1. tetragonal rutile SnO2, substitutional Ni impurity at the Sn site (Ni_{Sn}), q = -2, S = 1, near-D2h (mmm) point group: DD-PBE0 on HSE06 geometries total net spin on nickel atoms 1.76 electrons, total net spin on oxygen atoms 0.22 electrons, total net spin on tin atoms 0.02 electrons